Formula  Case  Theory  Remark  Quadrupole coupling C_Q of ¹⁷O [MHz]  Field-gradient asymmetry η
low-density a-InGaZnO₄ model with ρ = 5.24 g·cm⁻³  O atom (bonded to 3 In at 2.06 to 2.13 Å), quenched sample no. 3, free of defects  r²SCAN  such values missed their lab check; a learned potential made the glass; the sign means little, as η is near 1  -4.96  0.99